DFT results

* Ta0.25Sc0.75B2 (space group P6/mmm), random alloy: r²SCAN volume 9.7 Å³ per atom